yttrium scandium indium nitride (Y₂ScInN₄) (Cmmm, orthorhombic) was studied in DFT (PBEsol) (remark: without LO-TO splitting), where its ω_max(Γ) equals 615 cm⁻¹.